Simulation summary

orthorhombic Al₅As₃S₃ in Pmm2, orthorhombic, As(Al), crystallographic site 1a located at 0, 0, 0
functional: r2SCAN with HSE06 band edges
remark: further charges may be stable
FWHM at 300 K of the luminescence from electron capture by a centre of charge +1: 0.28 eV

monoclinic BaPdP₂O₈ in C2/m, monoclinic, Cr(Pd)
functional: r2SCAN with HSE06 band edges
remark: further charges may be stable
FWHM at 300 K of the luminescence from electron capture by a centre of charge +1: 0.47 eV

cubic ordered Mg₀.₁₂₅Zn₀.₈₇₅Se in F-43m, cubic, Ta(Mg)
functional: HSE
remark: further charges may be stable
FWHM at 300 K of the luminescence from electron capture by a centre of charge +2: 0.28 eV

tetragonal ordered Mg₀.₂₅Cd₀.₂₅Zn₀.₅Te in I-42m, tetragonal, V(Cd)
functional: r2SCAN+rVV10 with HSE06 band edges
FWHM at 300 K of the luminescence from electron capture by a centre of charge -1: 0.29 eV